Calculated properties

Task: estimate the HISS result for interstitial-type O defect near the boundary of non-crystalline Hf0.5Zr0.5O2 on non-crystalline SiO2 (site 4.0 Å deep on the a-Hf0.5Zr0.5O2 side of interface 1, coordination 3 Hf + 1 O for q = +2, 1 Hf + 1 Si for q = -2) (remark: one site in one model; shallow levels aren't counted; includes a wider rearrangement of the stack; a charge that is stable in HSE06 wasn't tried in r2SCAN; the defect moves or rebonds away from this site; its depth differs with its charge).
Answer: stable charge with the Fermi level at the VBM of amorphous Hf0.5Zr0.5O2 2 e and stable charge with the Fermi level at the CBM of amorphous Hf0.5Zr0.5O2 -2 e